DFT results

Task: estimate the transition-state theory on HSE06-D3(BJ)//r²SCAN+rVV10 result for the reaction W(CO)6 → W(CO)5* + CO on NH2/NH-terminated amorphous Si3N4 (4.3 NH2/nm², 4.3 NH/nm²) (1.16 nm² slab cell, gas phase at 10 Pa) (remark: r2SCAN+rVV10 missed its lab check on sticking probabilities; its edge-sharing tetrahedra may be unusually reactive; one patch of a glass that a learned potential made; the slab has a lower form; with estimated vibrations).
Answer: log10(r_net / s⁻¹) per site at 150 °C, competing reactions neglected -9.2, log10(r_net / s⁻¹) per site at 250 °C, competing reactions neglected -7.6, log10(r_net / s⁻¹) per site at 350 °C, competing reactions neglected -6.4 and log10(r_net / s⁻¹) per site at 450 °C, competing reactions neglected -5.6

Q: What does transition-state theory on rev-vdW-DF2//r²SCAN+rVV10 give for the reaction O-H* + AlH3(NMe3) → O-AlH2(NMe3)* + H2 (AlH3(NMe3) = trihydrido(trimethylamine)aluminium) on amorphous SiO2 with a methylated surface, used as a model of SiOCH, having 2.8 Si-CH3 and 1.4 OH per square nanometer (1.45 nm² slab cell, gas phase at 10 Pa) (remark: this method missed its lab check on sticking probabilities; one patch of a glass that a learned potential made; the slab may have a lower form)?
A: The log10(r_net / s⁻¹) per site at 150 °C, competing reactions neglected is 2.1, the log10(r_net / s⁻¹) per site at 250 °C, competing reactions neglected is 1.6, the log10(r_net / s⁻¹) per site at 350 °C, competing reactions neglected is 1.2 and the log10(r_net / s⁻¹) per site at 450 °C, competing reactions neglected is 1.0.